Calculated properties

Crystal	Symmetry	Case	Functional	Surface formation energy [J/m^2]
ThMoSi2	Pnma	(010) surface	r2SCAN+rVV10	1.80